DFT results

[DFT-r2SCAN] La2W2O9 (P-1): electronic part of the relative permittivity at the r²SCAN level = 4.54
[DFT-r2SCAN] BiTeO4 (Cc): electronic part of the relative permittivity at the r²SCAN level = 5.27
[DFT-r2SCAN] BaMgO2 (P3121): electronic part of the relative permittivity at the r²SCAN level = 3.40
[DFT-r2SCAN] GeSi2O6 (C2): electronic part of the relative permittivity at the r²SCAN level = 2.56
[DFT-r2SCAN] ordered CdTe0.5Se0.5 (I-42d): electronic part of the relative permittivity at the r²SCAN level = 7.08
[DFT-r2SCAN] BiTa3O9 (Pnma): electronic part of the relative permittivity at the r²SCAN level = 5.70
[DFT-r2SCAN] Ga2GeTe (I-42d): electronic part of the relative permittivity at the r²SCAN level = 14.06
[DFT-r2SCAN] RbNa2Ag3P2 (R-3m): electronic part of the relative permittivity at the r²SCAN level = 9.00
[DFT-r2SCAN] Ba2TeBr2 (Pnma): electronic part of the relative permittivity at the r²SCAN level = 4.04
[DFT-r2SCAN] KLi2AsSe4 (I-42m): electronic part of the relative permittivity at the r²SCAN level = 4.99
[DFT-r2SCAN] KGaGe (P63/mmc): electronic part of the relative permittivity at the r²SCAN level = 17.34
[DFT-r2SCAN] ordered Cd0.2Zn0.8S (P3m1): electronic part of the relative permittivity at the r²SCAN level = 5.43 [expt.: Cd0.2Zn0.8S (alloy): electronic permittivity = 5.1 (infrared reflection)]